First-principles data

## BaSr2W2O9 (#160)
PBEsol results
electron effective mass m*: 0.80 m₀

## KTlHfF6 (#149)
PBEsol results
electron effective mass m*: 1.25 m₀

## CdGe2Br6 (C2/m)
r2SCAN+rVV10+SOC results
electron effective mass m*: 0.50 m₀

## PdPtS4Cl4 (P-1)
HSE06+D3(BJ) results
remark: doubtful
electron effective mass m*: 0.25 m₀